Calculated properties

* Ti<sub>2</sub>ZnN (Cmcm), (010) surface plane: DFT-r2SCAN (remark: on (010), nearest to Ti and Zn) barrier to splitting gaseous H2 in r2SCAN 0.25 eV